{"compound": "one Ne atom on free-standing monolayer 1H-MoS2 with one S vacancy in the upper face", "method": "transition-state theory on HSE06-D3(BJ) on r2SCAN+rVV10 geometries", "remark": "not checked against measurements; rough, by a factor of ten or more; no tunnelling", "log10 of the permeation rate per pore in s⁻¹ from the gas at 1 bar and 25 °C": -135.0, "log10 of the permeation rate per pore in s⁻¹ from the gas at 1 bar and 400 °C": -56.5}
{"compound": "a-InGaZnO4 (low density, 5.24 g/cc)", "system": "O atom (bonded to 2 Ga and 1 Zn; 2.69 Å from the defect) at an O vacancy (charge +2; the missing O was bonded to 1 Ga and 2 Zn; nearest metals Zn at 2.1 Å, Zn at 3.1 Å, Zn at 3.3 Å, Zn at 3.4 Å and In at 3.4 Å)", "method": "LAK on r2SCAN geometries", "remark": "such values missed their lab check; a learned potential made the glass; includes a lasting rearrangement of the glass", "NQCC C_Q for ¹⁷O [MHz]": 4.60}
{"compound": "an isolated pair of neutral Au and Pb atoms", "system": "lowest electronic state found, spin-unrestricted", "method": "scalar-relativistic r2SCAN", "difference between the numbers of majority- and minority-spin electrons at 0.45 Å": 1, "difference between the numbers of majority- and minority-spin electrons at 0.5 Å": 1, "difference between the numbers of majority- and minority-spin electrons at 0.6 Å": 3, "difference between the numbers of majority- and minority-spin electrons at 0.7 Å": 1, "difference between the numbers of majority- and minority-spin electrons at 0.8 Å": 1, "difference between the numbers of majority- and minority-spin electrons at 0.9 Å": 1}
{"compound": "Pt_5/CH3–Si(111) (one CH3 on each top-layer Si atom)", "system": "lowest form found, unreacted with the surface", "method": "DFT (PBEsol)", "remark": "the same calculation in r2SCAN+rVV10 missed its lab check; a larger cell may hold a lower, longer shape; rests on an intact structure that is metastable against reacting with the surface; a cluster changed between flat and heaped in this method; the flat form may be barely stable, or a saddle", "excess energy per atom relative to the bulk metal [eV]": 2.62}
{"compound": "surface reaction AlH(CH3)F* → AlH(CH3)* + F* on the Al-terminated γ-TiAl(110) surface", "method": "r2SCAN+rVV10//rev-vdW-DF2", "remark": "the same calculation in rev-vdW-DF2 missed its lab check; the slab's lower magnetic state isn't used", "forward activation barrier from the adsorbed reactant [eV]": 0.56, "apparent activation energy relative to the gas-phase reactant [eV]": -1.57}
{"compound": "W at the Σ5 (310)[001] symmetric tilt grain boundary in fcc Cu", "system": "one solute atom per 0.81 nm²", "method": "r2SCAN meta-GGA", "remark": "not checked against measurements", "FS segregation energy with the solute in its most stable site on either fracture surface, substitutional site in bulk Cu as zero (negative = bound) [eV]": -0.41}
{"compound": "2H-WS2", "space_group": "P6_3/mmc, #194", "system": "hydrogen interstitial defect, 2H polytype, at the measured lattice, charge +1, D3h symmetry, local vibrational mode: the highest of 3, 2-fold degenerate", "method": "r2SCAN meta-GGA", "harm. freq. [cm⁻¹]": 1584, "harmonic frequency from the reduced set of displacements used to compare functionals [cm⁻¹]": 1590, "ω_harm (defect H → D) [cm⁻¹]": 1123}
{"compound": "wurtzite GaN", "system": "gallium on the nitrogen site, in its lowest form at each charge", "method": "HSE06 hybrid DFT", "remark": "not checked against measurements", "formation energy relative to the unstrained crystal at -1.5% hydrostatic volume strain, defect charge 0 [meV]": 349, "formation energy relative to the unstrained crystal at +1.5% hydrostatic volume strain, defect charge 0 [meV]": -343, "strain-induced shift in formation energy under -2% in-plane biaxial strain on (001), charge state q = 0 [meV]": 462, "strain-induced shift in formation energy under +2% in-plane biaxial strain on (001), charge state q = 0 [meV]": -526, "change in defect formation energy at -1% strain under uniaxial stress along [100] for charge state 0, most favorable orientation [meV]": 78, "change in defect formation energy at +1% strain under uniaxial stress along [100] for charge state 0, most favorable orientation [meV]": -90}
{"compound": "decomposition step of surface-bound cyclic CH2CH2CH2CH2CH2 to cyclic CH2CH2CH2CH2CH plus adsorbed H on Al/Ni-terminated NiAl(110)", "method": "rev-vdW-DF2", "remark": "this method missed its lab check", "forward activation barrier from the adsorbed reactant [eV]": 1.29, "apparent activation energy relative to the gas-phase reactant [eV]": 0.90}
{"compound": "surface-hydroxylated m-HfO2(-111) (2.3 OH_t and 2.3 OH_br per nm²)", "system": "surface Hf atom (bonded to 6 O, and to N of the adsorbate; 1.7 Å below the adsorbate-free surface's top heavy atom; one of 2 alike) beside the adsorbed product of the step O-H* + Hf(NEt2)4 → O-Hf(NEt2)3* + HNEt2, coverage 0.76 per nm²", "method": "PBEsol ΔSCF on r2SCAN+rVV10 geometries", "remark": "its lab check passed, but had no case like this; the product may have lower forms; less sure for a transition metal in a compound", "Hf 4f7/2 chemical shift referenced to the substrate's own Hf 4f7/2 line [eV]": 0.00}
{"compound": "gaseous Cu(OH)(dmap)", "system": "name: (1-dimethylamino-2-propoxo)(hydroxo)copper", "method": "ωB97M-V//ωB97X-D3(BJ)", "remark": "not checked against measurements", "vertical IE [eV]": 8.53}
{"compound": "baddeleyite (ZrO2)", "system": "zinc dopant on a zirconium site, charge -2", "method": "r2SCAN meta-GGA", "remark": "such values missed their lab check, which had only other elements", "ΔE_B(Zr 3d) w.r.t. perfect bulk (initial-state approx., 1 atom, 3.2 Å from defect center) [eV]": -0.49, "Zr 3d BE(defective) − BE(pristine), initial state only, 2-atom mean for the lower-valued of 2 kinds of site at 3.4 Å from the defect centre [eV]": -0.50, "initial-state Zr 3d core-level binding energy shift relative to the pristine crystal for an atom 3.4 Å from the defect center (higher value of 2 inequivalent site types at that distance) [eV]": -0.40, "initial-state Zr 3d core-level binding-energy shift relative to the perfect crystal, averaged over 2 atoms 3.5 Å from the defect center [eV]": -0.41, "ΔE_B(Zr 3d) w.r.t. perfect bulk (initial-state approx., 1 atom, 3.6 Å from defect center) [eV]": -0.45, "ΔE_B(Zr 3d) w.r.t. perfect bulk (initial-state approx., 1 atom, 3.8 Å from defect center) [eV]": -0.51}